[PET-OMat-S (machine-learned potential)] CoCu2SiS4 (space group Pc) (remark: not the ground state): polycrystalline shear modulus in the Voigt-Reuss-Hill approximation = 32.49 GPa, Hill Young's modulus E_H = 85.48 GPa, Poisson's ratio (Voigt–Reuss–Hill average) = 0.315, longitudinal sound speed in the polycrystalline material = 5.510 km/s, S-wave velocity of the polycrystalline material = 2.862 km/s, elastic Debye temperature θ_D = 364.4 K
[LDA] Mg2Sr3BaAs4 (space group Cm): ΔE_f = -1.18 eV/atom
[r2SCAN] Al3Ru4Ge (space group Pmmm): volume = 13.3 Å^3/atom
[r2SCAN] Ga2AgCuBr8 (space group C2): mean electronic dielectric constant ε_∞ = 3.422, mean long-wavelength refractive index = 1.850
[r2SCAN] ScInO2 (space group R-3m): a = 3.373 Å, length of lattice vector c = 18.58 Å, mass density = 5.221 g/cm^3, mean nearest-neighbour distance = 2.091 Å
[r2SCAN] SnSi3 (space group P-3m1), uniaxial strain ε = +4.5% along [0001]: volume = 24.2 Å^3/atom
[PBEsol] Hf2YN3 (space group I4/mmm): volume = 12.2 Å^3/atom
[PBEsol] Sn2NbZrSb2 (space group P4mm) (remark: without LO-TO splitting): highest phonon wavenumber at q = 0 (without LO–TO splitting) = 223 cm-1
[LDA] Mn2FeIn (space group F-43m), on the lattice of Mn2FeAl: computed electronic band gap = 0.00 eV
[DD-r2SCANH] wurtzite aluminum nitride, (11-20) plane strained biaxially by -0.8%: computed E_g^dir = 6.630 eV; vs measured: unstrained AlN (adamantine, P63mc): band gap = 6.2 eV (300 K)
[PBEsol] InGa3Al2Sb6 (space group C222): longitudinal sound speed in the polycrystalline material = 4.144 km/s, S-wave velocity of the polycrystalline material = 2.345 km/s, elastic Debye temperature θ_D = 250.8 K
[HISS+SOC] Ga5P4Sb (space group R3m), under an applied pressure of 6 GPa: volume = 20.2 Å^3/atom
[PBEsol] CsRbK2ZnAs2 (space group R3m) (remark: without LO-TO splitting): highest phonon wavenumber at q = 0 (without LO–TO splitting) = 325 cm-1
[rVV10] CdSbCl (space group P2_1/m): CBM effective mass = 0.16 m_e
[PET-OMAD-S (machine-learned potential)] Nb3Zr5 (space group P4/mmm): stiffness matrix element C44 = 13.28 GPa, Poisson's ratio (Voigt–Reuss–Hill average) = 0.446, longitudinal sound speed in the polycrystalline material = 3.704 km/s, S-wave velocity of the polycrystalline material = 1.155 km/s, elastic Debye temperature θ_D = 143.9 K
[PBEsol+DMFT] ZnRh2Pt (space group I4/mmm): computed electronic band gap = 0.00 eV
[rVV10] SbO2F (space group Cc): mass density = 5.542 g/cm^3, mean nearest-neighbour distance = 1.995 Å, a = 8.677 Å, cell length b = 5.208 Å, length of lattice vector c = 5.551 Å, conventional unit cell angle β = 124.4 °
[v2-sregTM] InGaPSb (space group R3m): density of states N(E) averaged over approximately E_F ± 0.2 eV = 0.062 states/eV per atom
[r2SCAN] AlGa3N3Sb (space group P3m1): ΔE_f = -0.38 eV/atom
[r2SCAN] SnCuSr (space group P6_3/mmc): volume = 27.2 Å^3/atom
[AM05] Cd2Zn2RhSc (space group Imm2) (remark: doubtful: the cell and its end members may not have kept one structure): formation energy referenced to the F-43m phases of ScRhZn4 and ScRhCd4 = 49.12 meV per atom
[r2SCAN] Al4TiIr2 (space group R-3m): computed electronic band gap = 0.00 eV
[PET-OMat-S (machine-learned potential)] Pt3Mn2 (space group I4/mmm) (remark: not the ground state): ΔE_f = -0.35 eV/atom
[r2SCAN] HfTiSi2S8 (space group I-4m2), -0.75% uniaxial strain along [100]: computed E_g^dir = 1.264 eV
[PBEsol] ZrPdF6 (space group R-3): volume = 17.4 Å^3/atom
[optB88-vdW] Ga4Au4ZrHfBa2 (space group Imm2): density of states N(E) averaged over approximately E_F ± 0.4 eV = 0.459 states/eV per atom
[HSE06] ZnMg2O3 (space group Immm): volume = 9.5 Å^3/atom
[PBEsol+DMFT] Sn3NiBa (space group I4mm), +2% (001) biaxial strain, out-of-plane dimension fixed: highest long-lived on-site d-electron moment in the paramagnetic (PM) phase = 0.030 μ_B, largest unscreened (instantaneous) d-shell local moment = 0.950 μ_B, quasiparticle mass enhancement 1/Z = 1.109
[r2SCAN] Ba3SrCu4Sb4 (space group C2/m): Ba–neighbour distance averaged over the 12 closest atoms = 3.555 Å, Sr–neighbour distance averaged over the 12 closest atoms = 3.494 Å
[PET-MAD-S 1.6 (machine-learned potential)] B5AlP4As2 (space group P3m1): lowest zone-centre optic mode frequency (negative when imaginary) = 80.59 cm-1
[r2SCAN+rVV10] CoTeI (space group Pmmn), under an applied pressure of 1 GPa: lowest zone-centre optic mode frequency (negative when imaginary) = 54.15 cm-1
[vdW-DF2] Nb2TaSi3C6 (space group P3m1) (remark: doubtful: it includes the strain energy of another functional's geometry): ΔE_f = -0.04 eV/atom